Calculated properties

With r²SCAN, we obtain for a neutral Se vacancy (V_Se) (site 2 of 2) in Y4CNSe2 (P2/m, No. 10) (32 atoms per supercell) a density of states within about 0.4 eV of the Fermi level of 0.291 states/eV per atom.
Calculations on a neutral C vacancy (V_C) (next to 1 Nb, 4 Ta and 1 Ti) in TiTa2NbC4 (P4/mmm, No. 123) (32 atoms per supercell) with r²SCAN+SOC yield a density of states within about 0.4 eV of the Fermi level of 0.321 states/eV per atom.
Calculations on neutral interstitial Ni (Ni_i) in SrMg11Ni (P-1, No. 2) (26 atoms per supercell) with HSE yield a density of states within about 0.4 eV of the Fermi level of 0.401 states/eV per atom.
Calculations on an O dopant on a N site (O_N) in CoNi2AuN (P2/m, No. 10) (1/6 substitution) with r²SCAN yield a density of states within about 0.4 eV of the Fermi level of 0.696 states/eV per atom, a spin polarisation near the Fermi level of -54.78 %, a net spin moment of the cell of 13.9 μB and a largest spin moment on one atom of 1.843 μB.
Calculations on In4Au8BiSb3 (Fmm2, No. 42) with BEEF-vdW yield a density of states within about 0.4 eV of the Fermi level of 0.424 states/eV per atom and an energy of mixing from InAu2Bi and InAu2Sb in the Pmma structure of -1.307 meV/atom.
With GGA-PBEsol, we obtain for In4Sn5 (I4/mmm, No. 139) (remark: doubtful) a density of states within about 0.4 eV of the Fermi level of 0.464 states/eV per atom.
With v2-sregTM, we obtain for a neutral Ni-on-Mg antisite defect (Ni_Mg) in MgNi4As2 (P42/mnm, No. 136) (28 atoms per supercell) a density of states within about 0.4 eV of the Fermi level of 0.631 states/eV per atom.
With r²SCAN, we obtain for neutral interstitial In (In_i) in La9In3C2 (P-3m1, No. 164) (28 atoms per supercell) a density of states within about 0.4 eV of the Fermi level of 0.752 states/eV per atom.